Na6MgAl4CrO12 (No. 7) by r²SCAN+U => density 2.81 g/cm³, energy above competing phases 73 meV/atom
LaTa3O9 (lanthanum tantalum oxide) (No. 62) by r²SCAN => density 8.65 g/cm³, energy above competing phases -3 meV/atom, cohesive energy 7.42 eV/atom
Mo8O15N (No. 2) by r²SCAN => density 6.44 g/cm³, energy above competing phases 15 meV/atom, cohesive energy 5.84 eV/atom, states at Fermi level 0.29 per eV per atom
intermetallic NaHg5 (No. 191) by r²SCAN => density 11.30 g/cm³, energy above competing phases 0 meV/atom, cohesive energy 0.72 eV/atom, states at Fermi level 0.35 per eV per atom
Na2BaAgCd2P3 (C2221) by r²SCAN => density 4.55 g/cm³, energy above competing phases 77 meV/atom, cohesive energy 2.69 eV/atom
zincblende germanium carbide (No. 216) by r²SCAN+rVV10 => density 5.93 g/cm³, energy above competing phases 336 meV/atom, cohesive energy 5.55 eV/atom
Er10Pb4C3 (erbium lead carbide) (No. 139) by r²SCAN => density 10.43 g/cm³, energy above competing phases 0 meV/atom, states at Fermi level 0.35 per eV per atom
Li5C16F3 (No. 150) by r²SCAN => density 2.21 g/cm³, energy above competing phases 26 meV/atom, cohesive energy 6.30 eV/atom, states at Fermi level 0.12 per eV per atom
Li4Cu2Te3 (lithium copper telluride) (No. 164) by r²SCAN+D4 => density 4.76 g/cm³, energy above competing phases 78 meV/atom
intermetallic Ga2SnBi2 (No. 139) by r²SCAN+rVV10 => density 8.72 g/cm³, energy above competing phases 176 meV/atom, cohesive energy 2.75 eV/atom, states at Fermi level 0.44 per eV per atom
PbIn2S4 (lead indium sulfide) (No. 62) by r²SCAN+rVV10 => density 6.04 g/cm³, energy above competing phases -7 meV/atom, cohesive energy 3.73 eV/atom; vs experiment: PbIn2S4 (monoclinic): density 5.5 g/cm³
Tl2HgSe2 (I4/mmm) by r²SCAN+rVV10 => density 7.84 g/cm³, energy above competing phases 128 meV/atom, cohesive energy 2.39 eV/atom